First-principles data

Crystal & Symmetry & System & Functional & Remark & CBM effective mass [m0] \\
\hline
ordered Mg₀.₅Zn₀.₅SnO₃ & #146 & - & LDA & - & 0.22 \\
BiSbS3 & C2/m & - & PBEsol+D3 & doubtful: the gap is so narrow that the bands may be inverted & 0.17 \\
ordered Zn₀.₇₅Cd₀.₂₅O & #215 & - & SCAN & - & 0.12 \\
ordered Ba₀.₅Sr₀.₅Zr₀.₅Ti₀.₅O₃ & #47 & - & PBEsol & - & 0.58 \\
Lu₂O₃S₃Y₂ & #5 & - & PBE & doubtful & 1.61 \\
AlLuO₃ & #161 & - & PBE & - & 0.37 \\
ordered In₀.₅Ga₀.₅Te & #186 & ultrathin sheet, 2 layers & PBE+D4 & - & 0.28 \\
ordered Sn₀.₇₅Ge₀.₂₅O & #107 & - & TPSS & - & 0.27 \\
Al₅As₄GaSb₂ & #156 & - & optB88-vdW & doubtful: the gap is so narrow that the bands may be inverted & 0.08 \\
GeO₇SiY₂ & #8 & - & LDA & - & 0.47 \\
ordered GaIn₀.₅Al₀.₅O₃ & #8 & - & PBE & - & 0.23 \\
Hf₂S₆Zr & #12 & ultrathin sheet, 1 layer & PBE & doubtful & 0.43 \\